{"formula": "SiO2/4H-SiC(1-100)", "case": "added C atom (bonded to 3 C at 1.41 to 1.55 Å; 0.9 Å into the 4H-SiC from the interface) at interstitial C (charge 0; 0.9 Å into the 4H-SiC from the interface) in a stack", "xc": "HSE06 hybrid DFT", "remark": "one small model of the interface; includes a wider rearrangement of the stack; atoms move off their sites", "q_IAO(C) in the ground state [e]": 0.12}